Computed values

Compound & Symmetry & Case & Functional & Remark & Result \\
\hline
rhombohedral bismuth telluride & - & point defect Cr_Bi & r2SCAN+rVV10 with HSE06 band edges & a charge may not be stable; this method missed its lab check & maximum stable charge state 0.00 e; minimum stable charge state -1 e \\
polar orthorhombic (Pca21) ZrO2 with Sc on 3.12% of the cation sites and V on 3.12% of the cation sites & - & stress-free, one quasi-random Zr30ScVO64 cell, single domain, axis 1 the long one and 3 along the polarization as counted from fluorite & DFT (PBEsol) & not checked against measurements & elastic constant C11 320 GPa; elastic constant C22 359 GPa; elastic constant C33 356 GPa; elastic constant C23 121 GPa; elastic constant C13 100 GPa; elastic constant C12 124 GPa \\
free-standing (-111) slab of monoclinic (P21/c) ZrO₂ with 5 cation layers & - & each surface carrying 3 added HCl per 44 Å² & r2SCAN+rVV10 & not checked against measurements & mean nearest-neighbor cation–anion distance in cation layer 1 from the surface (two-face average) 2.183 angstrom; mean nearest-neighbor cation–anion distance in cation layer 2 from the surface (two-face average) 2.140 angstrom; mean nearest-neighbor cation–anion distance in cation layer 3 from the surface (two-face average) 2.142 angstrom \\
IGZO & P2/m, no. 10 & point defect Fᵢ, Ga and Zn ordered in rows, charge +2, spin 3/2, about Cs symmetry, nucleus: O with 1 Ga at 1.90 Å and 2 Zn at 2.03 Å, with the most spin & hybrid DFT (HSE06) & - & ¹⁷O A-tensor eigenvalue of smallest magnitude 15.3 MHz; principal component of A(¹⁷O) with the second-largest magnitude 15.4 MHz; ¹⁷O HFC principal value A_ii (greatest in magnitude) -84.0 MHz; core correction A_1c to the ¹⁷O Fermi-contact hyperfine coupling 28.6 MHz \\
zinc tetraphosphide & P4₁2₁2, no. 92 & - & optB88-vdW//rev-vdW-DF2 & not checked against measurements & ΔH_f(298 K) from Zn(s) and P(s, black), harmonic approximation -0.122 eV/atom \\
bare W(110) surface & - & Cl atom (bonded to Mo, and to 2 W of the surface) of intact adsorbed MoO2Cl2, adsorbed at a surface density of 0.88 × 10¹⁴ per cm² & RPBE ΔSCF on r2SCAN+rVV10 geometries & not checked against measurements; partly dissociated, with a bond stretched by over 18%; at best metastable, as a reacted form is lower & BE(Cl 2p3/2) + Φ(adsorbate-free surface) − BE(Cl 2p3/2, Cl bonded to Mo in MoO₂Cl₂ gas) -2.65 eV \\
the aqueous cleavage of the Si-O bond of SiF3-OSi(OH)F2 (a cluster model of SiO2) by HF & - & 3 further explicit waters, etchant at 1 mol/L, associative path & LC-ωPBE-D3(BJ)/SMD//B3LYP-D4 & this method missed its lab check; the change with temperature is unreliable & common logarithm of the transition-state theory (TST) rate per bond per second in 1 molar etchant at 80 °C 7.5 \\
dehydrogenation of N₂H₄* to NH₂NH* by adsorbed N,N'-dimethylacetamidinate to form the adsorbed amidine on Ni(111) & - & HMe-amd: N,N'-dimethylacetamidine, Me-amd: N,N'-dimethylacetamidinate & harmonic transition-state theory on rev-vdW-DF2 & this method missed its lab check on barriers & log10 of the forward rate coefficient in s⁻¹ per surface site at 200 °C, for unit coverages of the reactants 6.4; log10 of the forward rate coefficient in s⁻¹ per surface site at 300 °C, for unit coverages of the reactants 7.2; log10 of the forward rate coefficient in s⁻¹ per surface site at 400 °C, for unit coverages of the reactants 7.8; lg(k_rev/s⁻¹) at 300 °C, site-normalised, unit coverages 6.9 \\
NO adlayer on Si-terminated Mo₅Si₃(110) & - & 1.01 nm² surface supercell & rev-vdW-DF2 & - & work function at a coverage of 6.0 per nm² 6.45 eV; Bader net charge per adsorbed species (mean) at 6.0/nm² -1.22 e \\
the gas-phase dissociation AsH(vinyl) → AsH + C2H3 & - & - & r2SCAN-D4//ωB97X-D3(BJ) & not checked against measurements & BDE at 0 K 2.93 eV \\
model Ru native oxide: disordered RuO₂ overlayer on Ru(0001), 3.8 OH per nm² & - & reaction O-H* + Ru(tmm)(CO)3 → O-Ru(CO)3(tmm·H)* (Ru(tmm)(CO)3 = tricarbonyl(trimethylenemethane)ruthenium) at a full inhibitor layer of butanethiol (bound by BuSH + OH* → C4H9S* + H2O; 3.8 per nm²), less one molecule per cell,, A = 1.57 nm², P = 10 Pa & transition-state theory on rev-vdW-DF2//r2SCAN+rVV10 & not checked against measurements; a higher saddle may lie on the way; an unconfirmed saddle; its electronic state is in doubt; one patch of a glass that a learned potential made; the reference layer relaxed to a lower form; with estimated vibrations & log10 k_fwd (k_fwd in s⁻¹, adsorbed reactant) at 250 °C -5.1 \\
4H-silicon carbide & P6₃mc, no. 186 & vacancy-mediated selenium diffusion on the silicon sublattice, path: the lowest for long-range travel within one plane, charge -2 & DFT (PBEsol) & a rival form or path lies close; not checked against measurements & migration volume (positive if pressure raises the barrier) 3.5 Å^3; rate of change of the diffusion barrier with equibiaxial tensile strain in the (001) plane -108 meV/%; lowest (signed) strain coefficient of the migration energy among orientations, under uniaxial tension along [100] -90 meV/%; (∂E_m/∂ε)_max over orientations, uniaxial stress along [100], tension positive 53 meV/% \\